Computed values

Within rSCAN, monoclinic HgCd3Sb4As2P2 (Cm) (remark: doubtful: it includes the strain energy of another functional's geometry) is found to have an energy relative to the composition-weighted average of Cd3HgSb4As4 and Cd3HgSb4P4 in their R3m forms of 3.944 meV/atom.